First-principles data

crystal; system; functional; summed spin population Σρ(Ca) [electrons]; summed spin population Σρ(Ga) [electrons]; summed spin population Σρ(H) [electrons]; summed spin population Σρ(N) [electrons]
hexagonal gallium mononitride; Ca_Ga–Hᵢ complex, charge +1, spin 1/2, about C1 symmetry; DD-PBE0 on HSE06 geometries; 0.04; -0.02; 0.00; 0.98